crystal; symmetry; theory; result
AgNiS2; R-3m; r2SCAN meta-GGA; "absorptive part of the interband relative permittivity at 0.5 eV 24; absorptive part of the interband relative permittivity at 0.75 eV 7.6; absorptive part of the interband relative permittivity at 1 eV 8.5; absorptive part of the interband relative permittivity at 1.25 eV 18; absorptive part of the interband relative permittivity at 1.5 eV 8.6; absorptive part of the interband relative permittivity at 2 eV 8.8"
MgBaGe; P4/nmm; r2SCAN meta-GGA; "ħω_p 1.17 eV; rms Fermi velocity ⟨v_F²⟩^(1/2) 4.48 ×10⁵ m/s; ρ_0 × λ 168 ×10⁻¹⁶ Ω m²; minimum plasma energy ħω_p 0.75 eV; largest principal plasma frequency 1.34 eV; best-axis ρλ 137 ×10⁻¹⁶ Ω m²"
C10H13NO5Rh; P-1; r2SCAN+rVV10; E_f -0.41 eV per atom
In2CuRh; P4/mmm; r2SCAN meta-GGA; ⟨ε_2^inter⟩ (800–2500 nm) 18